DFT results

With RPBE, we obtain for about 5 Å of melt-quenched TiN sandwiched between fcc Ir(111) contacts (the lowest in energy of 3 small samples, listed from the bottom up, close-packed rows parallel, the two leads aligned) (remark: the same calculation in r2SCAN missed its lab check; a learned potential made the glass; the film has reacted with the leads) a rigid-separation work at the weakest cleavage plane of 3.42 J/m2, a relaxed work of separation at the weakest rigid cut of 3.19 J/m2, an unrelaxed W_ad, lower Ir/TiN of 3.72 J/m2 and a rigid-cut work of separation, TiN/upper Ir of 3.73 J/m2.

With RPBE, we obtain for about 10 Å of melt-quenched TaN sandwiched between fcc Al(111) contacts (the lowest in energy of 3 small samples, listed from the bottom up, close-packed rows parallel, the two leads twinned) (remark: the same calculation in r2SCAN missed its lab check; a learned potential made the glass; the film is partly ordered) a rigid-separation work at the weakest cleavage plane of 1.43 J/m2, an unrelaxed W_ad, lower Al/TaN of 3.56 J/m2 and a rigid-cut work of separation, TaN/upper Al of 4.64 J/m2.

With r2SCAN, we obtain for the CsCl-type RhAl(110) / about 10 Å of melt-quenched TaN / CsCl-type RhAl(110) junction (mean of 3 small samples, listed from the bottom up, close-packed rows parallel) (remark: this method missed its lab check; a learned potential made the glass) a rigid-separation work at the weakest cleavage plane of 3.03 J/m2 and a relaxed work of separation at the weakest rigid cut of 1.83 J/m2.

Calculations on about 10 Å of melt-quenched W2B sandwiched between fcc Cu(111) contacts (mean of 3 small samples, listed from the bottom up, close-packed rows parallel, the two leads aligned) with r2SCAN (remark: this method missed its lab check; a learned potential made the glass; the film has reacted with the leads) yield a rigid-separation work at the weakest cleavage plane of 3.08 J/m2 and a relaxed work of separation at the weakest rigid cut of 2.98 J/m2.

Calculations on the C11b MoSi2(110) / about 5 Å of melt-quenched TiN / C11b MoSi2(110) junction (the lowest in energy of 3 small samples, listed from the bottom up, close-packed rows parallel) with r2SCAN (remark: this method missed its lab check; a learned potential made the glass; the film has reacted with the leads) yield a rigid-separation work at the weakest cleavage plane of 3.00 J/m2, a relaxed work of separation at the weakest rigid cut of 2.19 J/m2, a rigid work of separation (between the lower MoSi2 and the TiN) of 3.38 J/m² and a rigid work of separation (between the TiN and the upper MoSi2) of 3.28 J/m².

With r2SCAN, we obtain for the CsCl-type RuAl(110) / about 10 Å of melt-quenched Ta3SiN2 / CsCl-type RuAl(110) junction (mean of 3 small samples, listed from the bottom up, close-packed rows parallel) (remark: this method missed its lab check; a learned potential made the glass; it has moments that may be an artifact) a rigid-separation work at the weakest cleavage plane of 4.31 J/m2 and a relaxed work of separation at the weakest rigid cut of 3.07 J/m2.

Calculations on about 5 Å of melt-quenched TaN sandwiched between fcc Rh(111) contacts (the lowest in energy of 3 small samples, listed from the bottom up, close-packed rows parallel, the two leads aligned) with r2SCAN (remark: this method missed its lab check; a learned potential made the glass; it has moments that may be an artifact) yield a rigid-separation work at the weakest cleavage plane of 3.65 J/m2, a relaxed work of separation at the weakest rigid cut of 3.47 J/m2, an unrelaxed W_ad, lower Rh/TaN of 5.67 J/m2 and a rigid-cut work of separation, TaN/upper Rh of 4.93 J/m2.

Calculations on the CsCl-type IrAl(110) / about 10 Å of melt-quenched TiN / CsCl-type IrAl(110) junction (the lowest in energy of 3 small samples, listed from the bottom up, close-packed rows parallel) with PBEsol (remark: the same calculation in r2SCAN missed its lab check; a learned potential made the glass) yield a rigid-separation work at the weakest cleavage plane of 3.44 J/m2, a relaxed work of separation at the weakest rigid cut of 2.79 J/m2, a rigid work of separation (between the lower IrAl and the TiN) of 4.17 J/m² and a rigid work of separation (between the TiN and the upper IrAl) of 3.44 J/m².